{"formula": "rhombohedral NdOF", "xc": "r²SCAN", "bulk/shear modulus ratio": 2.15, "longitudinal sound velocity vL [km s⁻¹]": 5.71, "transverse sound velocity [km s⁻¹]": 3.06, "average elastic wave velocity vm [km s⁻¹]": 3.41, "Debye temp. [K]": 413, "κph,min [W m⁻¹ K⁻¹]": 1.1}
{"formula": "SrNi3Au2", "sg": "#191", "xc": "r²SCAN", "magnitude of the Ni spin magnetic moment with spin-orbit coupling [Bohr magnetons]": 0.53, "net spin moment with SOC [μB per formula unit]": 1.37}
{"formula": "CaIrIn2", "sg": "#62", "xc": "r²SCAN", "mean Bader charge on calcium atoms [e]": 1.39, "mean Bader charge on iridium atoms [e]": -1.62, "mean Bader charge on indium atoms [e]": 0.12}
{"formula": "Zr2VAl3", "sg": "#166", "xc": "r²SCAN", "bulk modulus B0 [GPa]": 119}
{"formula": "ScVO4", "sg": "#14", "xc": "r²SCAN", "electron effective mass me* at 2° from c [mₑ]": 0.65, "effective electron mass in the b direction [mₑ]": 1.3, "conduction-band effective mass 2° off the bc-plane normal [mₑ]": 16}
{"formula": "Ca3Pt3Cu", "sg": "Cmcm", "xc": "r²SCAN", "Im ε_inter at ħω = 3 eV": 9.2, "Im ε_inter at ħω = 5 eV": 6.2}
{"formula": "BaSnAs2", "sg": "#140", "xc": "r2SCAN+rVV10", "Im ε_inter at ħω = 3 eV": 13, "Im ε_inter at ħω = 5 eV": 12}
{"formula": "Ti2Fe3Sn", "sg": "#194", "case": "119Sn Mössbauer spectroscopy", "xc": "r²SCAN", "Sn IS vs. CaSnO3 or SnO2 [mm/s]": 1.47, "nuclear quadrupole splitting of Sn [mm/s]": 0.62, "EFG tensor eigenvalue Vzz for Sn [×10²¹ V/m²]": -7.42, "EFG asymmetry parameter η at the Sn site": 0.00}